1. tetragonal InScY2N4 in P4/mmm: r2SCAN meta-GGA (remark: doubtful: the gap is so narrow that the bands may be inverted) average electron effective mass 0.07 m₀